Calculated properties

## CrCu₇ in Fm3̄m, neutral vacancy on the chromium sublattice (VCr), 32 atoms per supercell
PBEsol results
electronic density of states near the Fermi level (within about 0.4 eV): 0.412 states/eV per atom
spin polarisation of the electronic states near the Fermi level: 6.24 %
net spin magnetisation per cell: 11.95 μ_B
largest on-site spin moment: 3.244 μ_B

## YbCd in Pm3̄m, substitutional tin on the cadmium site (SnCd), 1-in-16 replacement
r2SCAN+rVV10 results
electronic density of states near the Fermi level (within about 0.4 eV): 5.474 states/eV per atom

## ZrTi₃Pd₁₂ in P4/mmm, neutral vacancy on the palladium sublattice (VPd) (site 3 of 5), 32 atoms per supercell
r2SCAN+SOC results
electronic density of states near the Fermi level (within about 0.4 eV): 0.771 states/eV per atom

## Sc₅Si₃ in I4/mcm
optPBE-vdW results
electronic density of states near the Fermi level (within about 0.4 eV): 1.023 states/eV per atom

## Mg₃Ni₅O₈ in R3̄m, substitutional chromium on the nickel site (CrNi) (site 1 of 3), 1-in-10 replacement
PBEsol results
remark: not the ground state; doubtful: the cells may be in different spin or electronic states, so their differences needn't come from the stated change
electronic density of states near the Fermi level (within about 0.4 eV): 0.262 states/eV per atom
spin polarisation of the electronic states near the Fermi level: -81.57 %
net spin magnetisation per cell: 20 μ_B

## MoSi₂C₃ in P6₃mc, neutral silicon on the molybdenum site (SiMo), 48 atoms per supercell
optB88-vdW results
electronic density of states near the Fermi level (within about 0.4 eV): 0.307 states/eV per atom

## TiRuFeAl in F4̄3m, substitutional osmium on the ruthenium site (OsRu), 1-in-8 replacement
r²SCAN results
electronic density of states near the Fermi level (within about 0.4 eV): 0.781 states/eV per atom
spin polarisation of the electronic states near the Fermi level: -70.05 %
net spin magnetisation per cell: 7.278 μ_B
largest on-site spin moment: 1.632 μ_B

## CaTaAs₂ in R3̄m, substitutional barium on the calcium site (BaCa), 1-in-7 replacement
SOGGA11 results
electronic density of states near the Fermi level (within about 0.4 eV): 0.432 states/eV per atom